Calculated properties

## MgZn2O3 [Cm], -2% biaxial strain in the (001) plane
PBE results
electron effective mass: 0.22 electron masses

## LiCuIBr [P3m1]
optB88-vdW results
electron effective mass: 0.23 electron masses

## MgZnSiO4 [Imma]
PW91 results
electron effective mass: 0.34 electron masses

## ordered GaTe0.5Se0.25S0.25 [P3m1]
PBE+D3(BJ) results
remark: doubtful: the gap is so narrow that the bands may be inverted
electron effective mass: 0.11 electron masses

## Zn4S3Te [Cm], -1% biaxial strain in the (001) plane
PBEsol results
electron effective mass: 0.16 electron masses

## ScBi2AlO6 [R3]
PBEsol results
electron effective mass: 1.12 electron masses

## ordered Sn0.5Si0.5O2 [C2], at 1.5 GPa
PBE results
electron effective mass: 0.62 electron masses

## cubic lead zirconium oxide
LDA results
electron effective mass: 0.27 electron masses